{"formula": "CsGaSe3", "sg": "P21/c, No. 14", "case": "substitutional phosphorus on the selenium site (P_Se), reduced coordinates (0.05, 0.68, 0.86), position 4e", "xc": "r²SCAN+rVV10 with HSE06 band edges", "E(+/0) - E_VBM [eV]": 0.74, "E_CBM - E(+/0) [eV]": 1.99, "E(0/-) - E_VBM [eV]": 0.84, "E_CBM - E(0/-) [eV]": 1.89}
{"formula": "ZnGeP1.786As0.214", "sg": "I-42d, No. 122", "case": "random alloy", "xc": "HSE06", "energy gap to the conduction band edge at the zone-boundary point k = (0.5, 0.5, 0) [eV]": 1.95}
{"formula": "KTP-type KGeO(PO4)", "case": "thulium on the potassium site, crystallographic site 4a located at 0.12, 0.78, 0.25", "xc": "r²SCAN with HSE06 band edges", "remark": "further charges may be stable; 4f levels left out", "E(2+/0) - E_VBM [eV]": 3.91, "E_CBM - E(2+/0) [eV]": 1.73}
{"formula": "CsAs2Se3", "sg": "Pnma, No. 62", "case": "substitutional fluorine on the selenium site (F_Se), 8d (0.12, 0.51, 0.34), at the defect's most favourable chemical potentials", "xc": "r²SCAN+rVV10 with HSE06 band edges", "ΔE_f(q = +1) with the Fermi energy at the VBM [eV]": -0.09, "ΔE_f(q = 0) with the Fermi energy at the VBM [eV]": 1.21, "ΔE_f(q = -1) with the Fermi energy at the VBM [eV]": 2.82}
{"formula": "CaZn2F6", "sg": "P-31m, No. 162", "case": "(10-11) surface plane, F termination above F and Zn", "xc": "r2SCAN", "surface formation energy [J m⁻²]": 0.6}
{"formula": "Sb3O4F", "sg": "P21/c, No. 14", "case": "vacancy on the oxygen sublattice (V_O), reduced coordinates (0.38, 0.17, 0.53), position 4e", "xc": "DD-RSH-CAM", "E(2+/+) - E_VBM [eV]": 2.35, "E_CBM - E(2+/+) [eV]": 2.58, "E(+/0) - E_VBM [eV]": 2.47, "E_CBM - E(+/0) [eV]": 2.46, "E(0/2-) - E_VBM [eV]": 3.83, "E_CBM - E(0/2-) [eV]": 1.10}
{"formula": "Pt2Sc2O7", "sg": "Fd-3m, No. 227", "case": "Pt and Sc on each other's sites, charge: 0", "xc": "r2SCAN", "formation energy of a pair of neighbouring anti-site defects [eV]": 2.80}
{"formula": "NiIr3O6", "sg": "P2/m, No. 10", "xc": "r2SCAN", "Ni magnetic moment [μB]": 1.57}
{"formula": "TiW", "sg": "Pmmn, No. 59", "case": "(010) surface plane, TiW termination above TiW", "xc": "r2SCAN", "work function Φ [eV]": 3.6}
{"formula": "Zr3Al2", "sg": "P42/mnm", "case": "(100) surface, ending in 2 Zr over 2 Al", "xc": "r2SCAN", "work function Φ [eV]": 3.5}
{"formula": "diamond cubic Si", "sg": "Fd-3m", "case": "Bi on Si's site next to interstitial H", "xc": "HSE06", "remark": "shallow levels aren't counted", "only stable defect charge [e]": 0}
{"formula": "Ag2InAlTe4", "sg": "I-4, No. 82", "case": "self-trapped hole", "xc": "r²SCAN+rVV10", "remark": "no self-trapped carrier was found", "self-trapping energy E_ST [eV]": 0.00}
{"formula": "CsAgO", "sg": "I4/mmm, No. 139", "case": "vacancy on the silver sublattice (V_Ag)", "xc": "r²SCAN+rVV10 with HSE06 band edges", "free-to-bound emission linewidth at 300 K (electron capture in charge state 0) [eV]": 0.36}
{"formula": "cubic diamond (C)", "case": "substitutional cerium (Ce_C)", "xc": "HSE06", "free-to-bound emission linewidth at 300 K (electron capture in charge state +1) [eV]": 0.45}
{"formula": "LiSr2Si3", "sg": "Fddd, No. 70", "case": "(010) surface plane, Li (out of LiSi2) termination above Si, 2 Si (out of LiSi2), 4 Sr, LiSi2, Si, Si, LiSi2 and 4 Sr", "xc": "r2SCAN", "outward relaxation of surface Li atoms relative to the slab center [Å]": 0.11}
{"formula": "VRuAs", "sg": "F-43m, No. 216", "case": "(110) surface plane, VRuAs termination above VRuAs", "xc": "r2SCAN", "surface formation energy [J m⁻²]": 2.1}